formula  space group  method  cell volume per atom [Å^3/atom]
Ti2TeS2  P2_1/m  r2SCAN  20.3
Ni3Sb2Se2  C2/m  r2SCAN  18.3
CaMg2Ni  Cmcm  r2SCAN  21.8
TaNi6Cu  P-6m2  r2SCAN  11.4
SrCa2RhO5  Immm  r2SCAN  13.3
HfTiP  P-62m  r2SCAN  16.0
Ca2ZnAl6  C2/m  r2SCAN  20.0
Ti4NbBi4  I4/m  r2SCAN  23.4
YCo3Si2  P6/mmm  r2SCAN  13.4
Ag2CrH2F8  C2/m  r²SCAN+U  11.5
AsCl5  Pmmn  r²SCAN+rVV10  27.4
Zr3Mn2Al  P4/mmm  r2SCAN  19.0
NpPd5Al2  I4/mmm  r2SCAN  16.1
La6Ge2N  P2_1/c  r2SCAN  29.8
Ti5NbSn3  P6_3/mcm  r2SCAN  18.3
V3(PO4)2  P2_1/c  r²SCAN+U  12.9
NbRuRhPt  Pmmm  r2SCAN  14.8
Fr2Li2P2Se6  C2/m  r²SCAN+rVV10  30.5
CaSn5  Immm  r2SCAN  28.1
Cd2PdNpO6  C2/m  r2SCAN  13.8
Pb4SeBr6  Imm2  r²SCAN+rVV10  30.6
Cs4CrCl6  P4/mnc  r²SCAN+U+rVV10  35.0
HgTiMoO6  P3  r2SCAN  12.5
TiPt3Zn2  P4/mmm  r2SCAN  14.6
K2Co(OH)6  R-3  r²SCAN+U  9.5
Zr2FeRu  Fm-3m  r2SCAN  16.8
ScPd7Si2  I4/mmm  r2SCAN  15.4
Hf2NiPt9  P4/mmm  r2SCAN  15.6
Au3PoO6  C2/m  r2SCAN  14.9
Cu5Au6Ga  P2/m  r2SCAN  14.8
La4Pd9Al24  P-1  r2SCAN  17.8
La2ScRh4Ge3  P-4m2  r2SCAN  19.1